Computed values

gas-phase abstraction from VOCl3 by atomic hydrogen to form VOCl2 and HCl by transition-state theory with Eckart tunneling on CCSD(T)//ωB97X-D3(BJ) (remark: not checked against measurements; a lower saddle may exist; its basis overbinds saddles with such heavy atoms, so the barrier is probably too low) → log₁₀ of the rate coefficient in cm³ molecule⁻¹ s⁻¹ at 100 °C in the high-pressure limit -13.0, log₁₀ of the rate coefficient in cm³ molecule⁻¹ s⁻¹ at 200 °C in the high-pressure limit -12.4, log₁₀ of the rate coefficient in cm³ molecule⁻¹ s⁻¹ at 300 °C in the high-pressure limit -11.9, log₁₀ of the rate coefficient in cm³ molecule⁻¹ s⁻¹ at 400 °C in the high-pressure limit -11.5
gas-phase reaction Si(CH3)3(NHSi(CH3)3) + cyclo[NHSiH2NHSiH2] → Si(CH3)3(cyclo[NSiH2NHSiH2]) + Si(CH3)3(NH2), second reactant: a molecular model of a silazane ring of two Si; surface modeled: silicon nitride by transition-state theory with Eckart tunneling on PW6B95-D3(BJ)//ωB97X-D3(BJ) (remark: not checked against measurements; a structure keeps a stray imaginary mode) → log₁₀ of the rate coefficient in cm³ molecule⁻¹ s⁻¹ at 100 °C in the high-pressure limit -36.2, log₁₀ of the rate coefficient in cm³ molecule⁻¹ s⁻¹ at 200 °C in the high-pressure limit -32.0, log₁₀ of the rate coefficient in cm³ molecule⁻¹ s⁻¹ at 300 °C in the high-pressure limit -29.3, log₁₀ of the rate coefficient in cm³ molecule⁻¹ s⁻¹ at 400 °C in the high-pressure limit -27.4
the gas-phase ligand exchange MoO2Cl2 + Al(CH3)3 → MoO2(CH3)Cl + Al(CH3)2Cl by transition-state theory with Eckart tunneling on CCSD(T)//ωB97X-D3(BJ) (remark: not checked against measurements; overstated, as the saddle lies below the reactants; its basis overbinds saddles with such heavy atoms, so the barrier is probably too low) → log₁₀ of the rate coefficient in cm³ molecule⁻¹ s⁻¹ at 100 °C in the high-pressure limit -11.4, log₁₀ of the rate coefficient in cm³ molecule⁻¹ s⁻¹ at 200 °C in the high-pressure limit -12.1, log₁₀ of the rate coefficient in cm³ molecule⁻¹ s⁻¹ at 300 °C in the high-pressure limit -12.6, log₁₀ of the rate coefficient in cm³ molecule⁻¹ s⁻¹ at 400 °C in the high-pressure limit -12.9
gas-phase reaction Mo(cyclo[CH2CHCHCHCHCHCH])(CO)2 + HOSiH2OSiH2OH → MoH(cyclo[CH2CHCHCHCHCHCH])(OSiH2OSiH2OH)(CO)2, second reactant: a molecular model of a pair of neighbouring silanols; surface modeled: silica by transition-state theory with Eckart tunneling on PBE0-D3(BJ)//ωB97X-D3(BJ) (remark: not checked against measurements; a proton relay through the neighboring OH wasn't searched, and can be far lower; overstated, as the saddle lies below the reactants) → log₁₀ of the rate coefficient in cm³ molecule⁻¹ s⁻¹ at 100 °C in the high-pressure limit -14.9, log₁₀ of the rate coefficient in cm³ molecule⁻¹ s⁻¹ at 200 °C in the high-pressure limit -15.3, log₁₀ of the rate coefficient in cm³ molecule⁻¹ s⁻¹ at 300 °C in the high-pressure limit -15.6, log₁₀ of the rate coefficient in cm³ molecule⁻¹ s⁻¹ at 400 °C in the high-pressure limit -15.7